Simulation summary

Q: What does r²SCAN give for La$_{3}$Zn$_{3}$SiGe$_{2}$ (space group R32)?
A: The mean atomic volume is 23.0 Å^3/atom.